Simulation summary

Bi$_4$Y$_4$Gd$_3$La (C2/m) | PBEsol | energy of mixing from LaYBi and GdYBi in the I4/mmm structure 7.99 meV/atom | Poisson's ratio (Hill average) 0.262 | longitudinal speed of sound in a polycrystal 3.470 km/s | transverse speed of sound in a polycrystal 1.970 km/s | elastic Debye temperature 213.0 K